First-principles data

* ordered Ba1.5Ca0.5Si [Ibam], point defect V_Ba, Wyckoff site 4a, x = 0, y = 0, z = 0.25: r2SCAN with HSE06 band edges (remark: further charges may be stable) number of unpaired electrons in the -1 charge state 1, number of unpaired electrons in the -2 charge state 0.00
* molybdenite (molybdenum(IV) sulfide) [P63/mmc], point defect Co_i: r2SCAN+rVV10 with HSE06 band edges number of unpaired electrons in the +1 charge state 2, number of unpaired electrons in the 0 charge state 1, number of unpaired electrons in the -1 charge state 0.00